DFT results

| Formula | Symmetry | Case | Method | Theoretical band gap [eV] |
|---|---|---|---|---|
| ZrSrO$_{3}$ | Pnma, No. 62 | +2.4% uniaxial strain along [100], other dimensions held | HSE06 | 5.27 |
| AlFeRuZr | F-43m, No. 216 | - | PBEsol | 0.00 |
| C$_{2}$H$_{2}$N$_{6}$O$_{4}$ | P2$_{1}$/c, No. 14 | at 6 GPa | DD-RSH-CAM | 6.53 |
| KAg2AsCl6 | R3 | on the lattice of KAg2SbCl6 | PBEsol | 2.68 |